Calculated properties

We ran r²SCAN ΔSCF on r²SCAN+rVV10 geometries on a surface Hf atom (bonded to 5 O and N, and to Cl of the adsorbate; 1.2 Å below the adsorbate-free surface's top heavy atom) beside reacted SiMe3Cl (split into C3H9Si (on N) and Cl (on Hf)) on HfO2(001) (monoclinic, aminated, 3.8 bridging NH2 + 3.8 bridging OH per nm²) (coverage 0.95 × 10¹⁴ cm⁻²) (remark: its lab check passed, but had no case like this; the surface is metastable, as it has a lower form; its calibration, in a metal, may not carry over; other products may be lower; less sure for a transition metal in a compound) and found that its core-level Hf 4f7/2 binding energy (from the vacuum level of the adsorbate-free surface, calibrated to one measured line) is 20.57 eV.
When a Hf atom (in Br2HHfO; bonded to O and 2 Br, and to 2 O of the surface) of the adsorbed product of the step O-HfBr3* + H2O → O-HfBr2(OH)* + HBr (earlier: HfBr4 binds at O-H and loses Br as HBr) on low-cristobalite SiO2 (101) facet terminated by single silanols at 4.9/nm² (coverage 0.61 × 10¹⁴ cm⁻²) is calculated with PBEsol ΔSCF on r²SCAN+rVV10 geometries (remark: its lab check passed, but had no case like this; its calibration, in a metal, may not carry over; the product may have lower forms; less sure for a transition metal in a compound), the core-level Hf 4f7/2 binding energy (from the vacuum level of the adsorbate-free surface, calibrated to one measured line) is 22.16 eV.